Relaxed structures from a DFT study of interstitial O near the interface of Al2O3 on 4H-SiC(0001)

They can include metastable forms and reference structures, such as a clean host or a free molecule. Learned potentials proposed many of the starting structures, and made any amorphous part.

A periodic cell (Al100C150H8O163Si150), relaxed in HSE06:
571
Lattice="10.6706 11.0892 0 -11.5242 11.0892 0 0.2194 0.2714 24.2736" pbc="T T T"
C -3.36 11.883 0.125
C 7.737 11.879 0.123
C -0.779 3.079 0.223
C -3.795 3.74 0.216
C -4.624 6.651 0.229
C 0.426 8.203 0.207
C -5.526 9.628 0.184
C 5.574 9.62 0.19
C -1.207 14.166 0.235
C -4.217 14.832 0.232
C 3.844 15.519 0.182
C -5.044 17.751 0.235
C 0.002 19.291 0.211
C 0.055 0.093 0.287
C 2.209 2.344 0.349
C 1.29 5.232 0.342
C -7.678 7.508 0.283
C 3.426 7.523 0.314
C -2.433 8.906 0.258
C -8.52 10.471 0.281
C 2.576 10.476 0.278
C -0.383 11.174 0.294
C -6.354 12.635 0.339
C 4.736 12.601 0.325
C -2.849 20.002 0.258
C -1.645 5.974 0.428
C 1.777 13.419 0.379
C 0.854 16.318 0.372
C -2.073 17.064 0.438
C -7.175 15.579 0.451
Si -2.5 2.516 0.792
Si -6.369 6.183 0.774
Si -4.216 8.398 0.796
Si 6.891 8.403 0.799
Si 6.047 11.347 0.811
Si -5.052 11.359 0.809
Si -2.924 13.607 0.8
Si 0.454 1.841 0.888
Si -3.375 5.444 0.905
Si 4.767 6.261 0.904
Si 1.698 7.011 0.866
Si -7.187 9.203 0.911
Si 3.911 9.218 0.923
Si -10.233 9.893 0.89
Si 0.865 9.894 0.888
Si -2.109 10.676 0.859
Si 8.996 10.681 0.854
Si 0.022 12.923 0.891
Si 5.17 14.353 0.85
Si -3.802 16.537 0.917
Si 1.267 18.096 0.872
Si 2.616 4.055 1.027
Si -0.393 4.738 1.048
Si -1.193 7.696 0.991
Si -8.038 12.168 0.975
Si 3.053 12.157 0.992
Si -5.872 14.344 0.971
Si 2.198 15.138 1.007
Si -1.618 18.785 0.995
Si -0.827 15.824 1.062
C -2.501 2.519 2.725
C -6.368 6.221 2.71
C -4.198 8.434 2.716
C 6.904 8.441 2.725
C -5.06 11.383 2.733
C 6.037 11.384 2.731
C -2.927 13.604 2.738
C 0.489 1.805 2.781
C -3.37 5.467 2.79
C 4.745 6.25 2.795
C 1.747 6.962 2.778
C -1.221 7.702 2.845
C -7.213 9.201 2.783
C 3.888 9.208 2.797
C -10.189 9.923 2.78
C 0.91 9.92 2.78
C -2.081 10.663 2.759
C 9.022 10.669 2.754
C -8.057 12.149 2.825
C 3.04 12.145 2.835
C 0.06 12.887 2.784
C -5.902 14.345 2.839
C 5.17 14.355 2.755
C -3.797 16.559 2.805
C 1.317 18.053 2.779
C -1.648 18.794 2.849
C 2.613 4.021 2.868
C -0.379 4.739 2.881
C 2.185 15.111 2.853
C -0.811 15.827 2.892
Si -1.231 1.302 3.394
Si -2.103 4.232 3.43
Si -5.084 4.993 3.39
Si 3.042 5.762 3.439
Si -2.942 7.2 3.407
Si -5.918 7.944 3.361
Si 5.19 7.969 3.402
Si -8.916 8.688 3.414
Si 2.183 8.689 3.418
Si -0.803 9.437 3.42
Si -3.787 10.156 3.38
Si 7.316 10.164 3.381
Si -6.758 10.909 3.415
Si 4.34 10.913 3.423
Si -9.772 11.646 3.419
Si 1.325 11.643 3.423
Si -1.657 12.387 3.4
Si -4.62 13.101 3.406
Si 6.462 13.115 3.366
Si 3.481 13.876 3.438
Si -2.531 15.319 3.442
Si -5.498 16.088 3.435
Si 2.614 16.845 3.418
Si -3.368 18.293 3.417
Si -1.229 20.529 3.421
Si 0.905 3.509 3.473
Si 0.057 6.476 3.463
Si -7.613 13.871 3.458
Si 0.479 14.596 3.465
Si -0.371 17.564 3.466
C -1.228 1.301 5.294
C 0.909 3.508 5.344
C -2.091 4.244 5.316
C -5.079 4.995 5.287
C 3.042 5.741 5.326
C 0.056 6.47 5.338
C -2.941 7.208 5.298
C -5.923 7.946 5.27
C 5.179 7.959 5.299
C -8.911 8.685 5.306
C 2.188 8.684 5.311
C -0.8 9.436 5.306
C -3.789 10.158 5.28
C 7.311 10.164 5.282
C -6.773 10.906 5.303
C 4.326 10.909 5.308
C -9.766 11.644 5.308
C 1.332 11.641 5.31
C -1.654 12.387 5.299
C -4.635 13.109 5.302
C 6.455 13.119 5.275
C -7.625 13.864 5.335
C 3.473 13.866 5.319
C 0.483 14.596 5.339
C -2.519 15.331 5.327
C -5.501 16.087 5.32
C 2.615 16.83 5.31
C -0.371 17.559 5.34
C -3.368 18.3 5.309
C -1.227 20.528 5.307
Si 0.479 1.781 5.94
Si -0.38 4.742 5.948
Si -3.371 5.484 5.922
Si -6.348 6.229 5.923
Si 4.751 6.235 5.941
Si -1.233 7.709 5.928
Si -4.221 8.438 5.917
Si 6.882 8.446 5.931
Si -7.201 9.177 5.922
Si 3.896 9.184 5.935
Si 0.908 9.916 5.934
Si -2.087 10.662 5.92
Si 9.012 10.665 5.92
Si -5.065 11.387 5.923
Si 6.033 11.395 5.916
Si -8.057 12.134 5.933
Si 3.041 12.138 5.929
Si 0.053 12.869 5.939
Si -2.941 13.607 5.939
Si 8.152 13.611 5.926
Si -5.909 14.355 5.934
Si 5.185 14.359 5.919
Si 2.192 15.1 5.939
Si -0.805 15.829 5.948
Si -3.793 16.576 5.939
Si 1.336 18.053 5.946
Si -1.658 18.799 5.931
Si 0.481 21.006 5.932
Si 2.618 4.011 5.95
Si 1.761 6.964 5.954
C 0.484 1.779 7.821
C 2.618 4.006 7.832
C -0.378 4.739 7.828
C -3.36 5.49 7.803
C 4.75 6.23 7.826
C 1.76 6.954 7.835
C -1.232 7.71 7.804
C -4.225 8.439 7.804
C 6.876 8.443 7.815
C -7.206 9.178 7.816
C 3.89 9.182 7.826
C 0.91 9.908 7.816
C -2.09 10.662 7.804
C 9.01 10.664 7.804
C -5.077 11.385 7.805
C 6.022 11.39 7.8
C -8.057 12.135 7.813
C 3.039 12.138 7.81
C 0.057 12.868 7.821
C -2.948 13.611 7.823
C 8.148 13.611 7.813
C -5.909 14.361 7.817
C 5.188 14.362 7.805
C 2.192 15.096 7.823
C -0.804 15.828 7.828
C -3.784 16.581 7.816
C 4.324 17.317 7.812
C 1.335 18.043 7.828
C -1.657 18.801 7.807
C 0.485 20.997 7.815
Si -0.812 3.005 8.435
Si -1.657 5.991 8.443
Si -2.52 8.935 8.436
Si 8.581 8.938 8.441
Si -0.373 11.136 8.434
Si -3.382 11.881 8.442
Si 7.716 11.883 8.438
Si -6.345 12.631 8.428
Si 4.752 12.634 8.423
Si 1.768 13.37 8.447
Si -1.237 14.094 8.438
Si -7.194 15.59 8.447
Si 3.903 15.589 8.438
Si -2.081 17.081 8.447
Si -0.798 22.225 8.435
Si 1.33 5.228 8.465
Si -4.636 6.713 8.451
Si 3.465 7.457 8.462
Si 0.474 8.182 8.452
Si -5.5 9.664 8.459
Si 5.599 9.669 8.463
Si -8.485 10.416 8.453
Si 2.611 10.419 8.455
Si -9.329 13.368 8.451
Si -4.207 14.871 8.461
Si 6.888 14.871 8.453
Si 0.906 16.317 8.459
Si -5.062 17.805 8.461
Si 3.04 18.543 8.453
Si 0.05 19.271 8.45
C -0.826 2.989 10.313
C -1.641 6.006 10.312
C -4.632 6.708 10.333
C 0.481 8.168 10.343
C -2.526 8.942 10.312
C 8.574 8.943 10.315
C -0.369 11.12 10.316
C -3.406 11.875 10.335
C 7.692 11.876 10.333
C -6.346 12.645 10.297
C 4.75 12.646 10.293
C -1.252 14.078 10.313
C -7.193 15.583 10.339
C 3.903 15.582 10.331
C -2.065 17.096 10.316
C -5.058 17.799 10.342
C 3.029 18.536 10.348
C 0.057 19.257 10.342
C -0.795 22.209 10.316
C 1.327 5.209 10.368
C 3.455 7.45 10.356
C -5.511 9.657 10.361
C 5.586 9.662 10.366
C -8.487 10.428 10.357
C 2.609 10.431 10.357
C -9.324 13.373 10.358
C 1.772 13.375 10.355
C -4.198 14.893 10.373
C 6.897 14.892 10.367
C 0.903 16.299 10.362
Si 0.475 1.766 10.898
Si 2.628 4.007 10.946
Si -0.413 4.728 10.939
Si 4.764 6.226 10.946
Si -2.099 10.659 10.902
Si 8.999 10.661 10.902
Si 0.048 12.855 10.897
Si -2.967 13.596 10.895
Si 8.128 13.597 10.893
Si -5.898 14.359 10.92
Si 5.197 14.36 10.915
Si 2.201 15.098 10.942
Si -0.834 15.817 10.936
Si 4.338 17.314 10.938
Si -3.312 5.548 11.029
Si 1.751 6.926 10.965
Si -1.242 7.727 10.955
Si -4.224 8.424 10.991
Si 6.876 8.428 10.995
Si -7.219 9.169 10.952
Si 3.877 9.173 10.957
Si 0.906 9.885 10.95
Si -5.121 11.385 10.976
Si 5.977 11.391 10.976
Si -8.033 12.159 10.958
Si 3.063 12.161 10.955
Si -3.736 16.639 11.032
Si 1.326 18.014 10.962
Si -1.666 18.817 10.957
Si 0.481 20.973 10.951
H 0.499 1.719 12.372
H 4.734 6.201 12.436
H 0.074 12.807 12.372
H 4.309 17.286 12.428
O -0.535 4.657 12.52
O -2.022 10.735 12.535
O 9.072 10.738 12.535
O -0.946 15.742 12.516
O 2.786 4.019 12.626
O 1.829 6.878 12.626
O -1.354 7.901 12.607
O -4.188 8.289 12.588
O 6.913 8.294 12.592
O -7.338 9.259 12.601
O 3.759 9.269 12.607
O 0.886 9.684 12.593
O -5.348 11.435 12.604
O 5.751 11.453 12.608
O -7.887 12.25 12.634
O 3.206 12.253 12.631
O -3.082 13.534 12.558
O 8.007 13.533 12.555
O -5.904 14.285 12.591
O 5.187 14.285 12.587
O 2.358 15.112 12.623
O 1.405 17.966 12.624
O -1.778 18.993 12.609
O 0.457 20.771 12.594
O -3.106 5.716 12.656
O -3.526 16.807 12.658
Al -2.989 7.425 13.545
Al -6.853 10.827 13.465
Al 4.243 10.839 13.471
Al -7.489 14.001 13.549
Al 3.601 14.002 13.546
Al -3.411 18.518 13.545
Al -1.745 4.082 13.655
Al 2.002 8.486 13.669
Al -0.941 9.435 13.68
Al -1.96 12.13 13.745
Al 9.132 12.125 13.749
Al 6.474 13.439 13.739
Al -4.614 13.451 13.749
Al -2.157 15.177 13.652
Al 1.574 19.572 13.67
Al -1.365 20.524 13.682
Al 2.551 5.413 13.929
Al 2.119 16.502 13.93
O -0.774 2.605 14.13
O -1.194 13.697 14.135
O -0.629 11.112 14.408
O 10.469 11.112 14.407
O -3.366 3.763 14.576
O -2.405 8.901 14.607
O -8.388 10.122 14.585
O 2.71 10.132 14.593
O -3.567 12.112 14.592
O 7.526 12.113 14.599
O -6.38 13.045 14.631
O 4.705 13.039 14.628
O -3.776 14.858 14.582
O -2.828 19.997 14.612
O 3.933 4.391 14.725
O 2.868 7.076 14.718
O 3.501 15.477 14.726
O 2.44 18.163 14.721
O 0.468 8.773 14.767
O 0.041 19.862 14.772
O 1.261 4.532 14.946
Al -10.017 11.026 14.872
Al 1.08 11.032 14.871
O -9.511 12.739 14.887
O 1.59 12.744 14.889
O -1.339 5.203 15.047
O 0.837 15.626 14.957
O -1.749 16.315 15.02
Al 0.7 2.78 15.054
O -5.958 10.465 15.127
O 5.134 10.476 15.137
Al 0.278 13.876 15.061
O -3.468 6.814 15.23
O -3.896 17.91 15.223
Al -3.149 5.129 15.709
Al -3.548 16.235 15.702
Al -4.418 11.175 15.763
Al 6.674 11.185 15.777
Al 0.134 5.473 15.96
Al -7.29 9.606 16.049
Al -0.294 16.565 15.974
Al 3.806 9.612 16.059
Al -2.952 8.375 16.21
Al -6.787 12.456 16.235
Al 4.297 12.454 16.233
Al -3.385 19.469 16.208
Al -7.085 15.475 16.411
Al 4 15.468 16.414
Al 2.829 7.156 16.474
Al 2.401 18.242 16.478
O -0.156 2.369 16.629
O 0.959 6.879 16.602
Al 0.365 8.611 16.59
O -10.532 10.658 16.619
O 0.573 10.665 16.617
O -0.568 13.478 16.641
O 0.536 17.971 16.611
Al -0.063 19.695 16.601
O -5.298 15.466 16.75
O -6.579 7.998 16.815
O 4.519 8.004 16.807
O -8.799 8.87 16.839
O 2.294 8.871 16.841
O 5.783 15.455 16.754
O -3.738 10.007 16.883
O 7.362 10.016 16.89
O -5.123 12.464 16.875
O 5.954 12.465 16.888
O -7.649 11.111 16.994
O 3.454 11.113 17.023
O -1.399 8.455 17.143
O 3.607 13.848 17.132
O -7.478 13.856 17.123
O -1.835 19.494 17.159
O -2.235 5.049 17.311
O 3.239 5.527 17.253
O -2.601 16.181 17.283
O 2.818 16.615 17.263
Al 0.227 0.93 17.562
O 0.323 4.685 17.611
Al -0.2 12.025 17.558
O -0.074 15.786 17.633
Al -1.083 3.551 17.73
O -3.813 7.439 17.704
Al -4.676 14.032 17.665
Al 6.402 14.028 17.688
O -4.227 18.541 17.694
Al -9.185 10.428 17.846
Al -1.487 14.664 17.754
Al 1.906 10.426 17.856
O -2.997 13.726 18.078
O 8.082 13.695 18.073
Al -5.476 7.768 18.191
Al 5.633 7.771 18.174
Al -2.814 17.623 18.314
Al 1.852 5.163 18.383
Al -2.475 6.46 18.352
O -9.683 12.174 18.371
O 1.405 12.166 18.387
Al 1.452 16.243 18.416
O -1.458 11.232 18.532
O 9.654 11.205 18.547
O 0.564 9.073 18.622
Al -8.241 13.182 18.565
Al 2.837 13.182 18.574
O 0.146 20.153 18.614
Al -3.973 10.305 18.667
Al 7.109 10.298 18.677
O -5.546 9.462 18.88
O 5.535 9.465 18.877
Al -1.212 9.055 18.963
Al -1.629 20.184 18.997
O -0.497 2.601 19.219
O 2.349 3.536 19.177
O -0.902 13.712 19.242
O 1.941 14.627 19.204
O -8.407 9.971 19.337
O 2.702 9.953 19.334
O -5.349 14.536 19.337
O -1.306 7.233 19.412
O -6.871 12.22 19.362
Al 8.698 12.532 19.39
Al -2.376 12.555 19.392
O 5.72 14.539 19.359
O -1.689 18.367 19.448
O -5.745 6.449 19.509
O 5.379 6.439 19.463
O -4.154 11.898 19.537
O 6.927 11.886 19.543
O 4.157 12.258 19.486
O 1.603 6.458 19.608
O -2.907 9.309 19.611
O 8.178 9.306 19.617
Al -6.795 10.435 19.656
Al 4.301 10.448 19.673
O -3.321 16.606 19.691
O 1.258 17.507 19.683
O -2.98 5.501 19.762
Al 1.765 8.406 19.826
Al 1.34 19.491 19.829
Al -4.636 5.105 19.945
Al -4.977 16.208 19.875
Al 0.983 2.813 20.083
Al 0.574 13.922 20.124
Al -5.584 13.075 20.372
Al 5.466 13.134 20.458
O -7.731 8.104 20.607
O 3.342 8.068 20.629
Al -1.697 6.289 20.919
Al -2.113 17.374 20.919
Al 4.421 6.825 20.995
O -0.898 9.698 20.976
O -10.081 12.418 21.013
O -1.332 20.785 20.965
Al -6.675 6.873 21.056
O 1.075 12.451 21.055
O 0.661 4.158 21.174
O -1.931 12.247 21.203
O 9.146 12.233 21.204
O 0.249 15.258 21.207
Al 1.443 5.826 21.347
O 3.291 5.417 21.351
Al -2.593 9.191 21.412
Al 8.499 9.174 21.416
O -6.605 10.304 21.424
O 4.491 10.281 21.434
O -7.271 13.49 21.432
Al 1.069 16.889 21.433
O 1.361 9.073 21.523
Al 10.673 11.346 21.507
Al -0.392 11.356 21.506
O 0.931 20.15 21.518
O 3.977 13.633 21.611
O 2.99 16.547 21.605
O -0.103 6.84 21.722
O -2.834 7.402 21.709
O -4.958 16.266 21.667
O -0.513 17.912 21.746
O -3.252 18.487 21.726
O -4.659 5.143 21.782
O 5.697 7.83 21.83
O -4.382 13.407 21.785
O 6.752 13.422 21.793
O -5.384 7.868 21.857
O -1.86 4.692 22.016
Al -8.078 9.292 22.037
O 7.237 10.333 21.978
O -3.848 10.357 21.967
O -2.294 15.765 22.023
Al 3.019 9.289 22.05
Al -8.65 12.427 22.124
Al 2.542 12.518 22.141
Al 3.711 3.918 22.226
Al -3.295 12.035 22.38
Al 7.789 12.014 22.382
Al -3.45 3.951 22.522
Al -0.025 8.533 22.524
Al 5.722 9.545 22.495
Al -5.364 9.591 22.489
Al -3.92 15.043 22.518
Al -0.443 19.594 22.532
Al -4.224 6.782 22.574
Al 3.503 15.144 22.626
Al -4.665 17.844 22.561
Al -0.26 4.214 22.732
Al -0.704 15.308 22.744
O 2.558 2.77 23.142
O -7.57 8.038 23.144
O -1.754 9.141 23.133
O -8.347 10.91 23.052
O 2.759 10.949 23.051
O -11.097 11.481 23.146
O -2.163 20.25 23.132
O 1.24 5.256 23.197
O 3.564 8.06 23.174
O -0.045 11.436 23.155
O 2.18 13.894 23.198
O 0.798 16.345 23.235
O -6.763 15.762 23.315
H 4.927 12.865 23.505
H -6.146 12.968 23.52
H -1.375 6.294 23.614
H -1.812 17.376 23.622
